Formula & Space group & Theory & Calculated absorption onset relative to the band gap [eV] & Direct optical absorption onset E_onset at 10 μm⁻¹ [eV] & Linear absorption coefficient (direct transitions, 589 nm) [per μm] & Ideal solar cell efficiency for a 0.5 μm thick absorber with direct absorption only [%] \\
\hline
InNbCl6 & No. 12 & r²SCAN+rVV10 shifted to the HSE06 gap & 0.00 & 2.70 & 0.00 & 13.5 \\
SrCu2Se2 & No. 70 & r²SCAN shifted to the HSE06 gap & 0.22 & 2.74 & 3.7 & 26.3 \\